When the gas-phase ligand exchange ZnCl2 + Al(N(CH3)2)3 → Zn(N(CH3)2)Cl + Al(N(CH3)2)2Cl is calculated with ωB97X-D3(BJ), the Zn-N distance (new bond, first product) is 1.80 angstrom, the MBO(Zn–N) for the new bond in the first product is 1.05, the Zn Hirshfeld charge (first product) is 0.55 e, the length of the newly formed Al–Cl bond in the second product is 2.10 angstrom, the MBO of the newly formed Al–Cl bond in product 2 is 1.13 and the Hirshfeld charge of the aluminum atom in the second product is 0.57 e.